DFT results

Calculations on hexagonal SrPt2Zn3 intermetallic in P6/mmm with HSE06 hybrid DFT yield a mean atomic volume of 18.7 Å^3/atom.
Calculations on tetragonal ordered Ba0.5Sr0.5O in P4/mmm with r2SCAN meta-GGA yield a max. Γ phonon freq. (computed cell) of 285.7 cm⁻¹.
Calculations on rhombohedral Cs4PI in R-3m with HSE06 hybrid DFT yield a mean atomic volume of 57.7 Å^3/atom.
With r2SCAN meta-GGA, we obtain for tetragonal sodium calcium aluminum sulfide (NaCa2AlS4) in I-42m a mean atomic volume of 25.9 Å^3/atom.
Calculations on thortveitite-type In2Ge2O7 in C2/m (+1.2% shear strain between [100] and [010]) with GGA-PBEsol yield a lowest zone-center optical phonon frequency (negative if imaginary) of -66.60 cm⁻¹.
Calculations on SrPdGa in P-6m2 with BLYP yield a mean atomic volume of 26.5 Å^3/atom.
With HSE06 hybrid DFT, we obtain for trigonal PbSn2Se2Te in P3m1 (remark: doubtful: the gap is so narrow that the bands may be inverted) a hole effective mass (harmonic mean over directions) of 0.070 m_0.
With r2SCAN+D3(BJ), we obtain for cubic Ca3AsBr3 in Pm-3m a lowest zone-center optical phonon frequency (negative if imaginary) of 44.03 cm⁻¹, an ε∞ (isotropic average) of 4.580, an orientationally averaged refractive index in the long-wavelength limit of 2.140 and a birefringence Δn (ne − no) of 0.000.